Computed values

At the r2SCAN level, cubic Rb2CeNpO6 in Fm-3m shows a nearest neighbours (Np–O) of 2.07 Å, a nearest neighbours (Ce–O) of 2.26 Å and a nearest neighbours (Rb–O) of 3.07 Å.
According to r2SCAN+U, VOF in P21 has a nearest neighbours (V–O) of 1.87 Å and a nearest neighbours (V–F) of 2.06 Å.
At the r2SCAN level, orthorhombic TiNb3C4 in Cmmm shows a nearest neighbours (Ti–C) of 2.20 Å and a nearest neighbours (Nb–C) of 2.22 Å.
According to r2SCAN, Cu2V7S12 in P-1 has a nearest neighbours (V–S) of 2.33 Å and a nearest neighbours (Cu–S) of 2.38 Å.
At the r2SCAN level, cubic TiNiPdAl in F-43m shows a nearest neighbours (Ni–Al) of 2.62 Å, a nearest neighbours (Ti–Ni) of 2.62 Å and a nearest neighbours (Ti–Pd) of 2.62 Å.
According to r2SCAN, tetragonal FePt5P in P4/mmm has a nearest neighbours (Pt–P) of 2.44 Å and a nearest neighbours (Fe–Pt) of 2.76 Å.
According to r2SCAN+rVV10, monoclinic C21H14N2O3 in P21 has a nearest neighbours (C–H) of 1.08 Å, a nearest neighbours (C–O) of 1.23 Å, a nearest neighbours (C–N) of 1.29 Å and a nearest neighbours (C–C) of 1.37 Å.
At the r2SCAN level, triclinic Y4(Te4O10)(SO4)4 in P-1 shows a nearest neighbours (S–O) of 1.47 Å, a nearest neighbours (Te–O) of 1.81 Å and a nearest neighbours (Y–O) of 2.13 Å.
At the r2SCAN+rVV10 level, C32H28Cu2N4O12 in P-1 shows a nearest neighbours (H–O) of 1.00 Å, a nearest neighbours (H–C) of 1.08 Å, a nearest neighbours (C–O) of 1.24 Å, a nearest neighbours (N–C) of 1.34 Å, a nearest neighbours (C–C) of 1.38 Å and a nearest neighbours (Cu–O) of 1.96 Å.
At the r2SCAN+rVV10 level, rhombohedral Y8AsTe4Se3 in R-3m shows a nearest neighbours (Y–As) of 2.81 Å, a nearest neighbours (Y–Se) of 2.84 Å and a nearest neighbours (Y–Te) of 3.11 Å.
At the r2SCAN level, monoclinic InGa8Al2 in C2/m shows a nearest neighbours (Ga–Ga) of 2.56 Å, a nearest neighbours (Ga–Al) of 2.60 Å and a nearest neighbours (In–Ga) of 2.74 Å.
At the r2SCAN level, tetragonal CsMg2Zn2P3 in P-4m2 shows a nearest neighbours (Zn–P) of 2.42 Å, a nearest neighbours (Mg–P) of 2.49 Å and a nearest neighbours (Cs–P) of 3.80 Å.
At the r2SCAN+U+rVV10 level, monoclinic Rb3TiCl6 in C2/c shows a nearest neighbours (Ti–Cl) of 2.39 Å and a nearest neighbours (Rb–Cl) of 3.16 Å.
According to r2SCAN, tetragonal Pd3CuZn12 in P4/mmm has a nearest neighbours (Cu–Zn) of 2.64 Å, a nearest neighbours (Zn–Zn) of 2.64 Å and a nearest neighbours (Pd–Zn) of 2.68 Å.
According to r2SCAN+rVV10, C6H4Cl2N2Ni in Pnma has a nearest neighbours (C–H) of 1.08 Å, a nearest neighbours (C–N) of 1.16 Å, a nearest neighbours (C–C) of 1.38 Å, a nearest neighbours (Ni–N) of 2.03 Å and a nearest neighbours (Ni–Cl) of 2.36 Å.
According to r2SCAN, Ba2CmRuO6 in Fm-3m has a nearest neighbours (Ru–O) of 1.96 Å, a nearest neighbours (Cm–O) of 2.27 Å and a nearest neighbours (Ba–O) of 2.99 Å.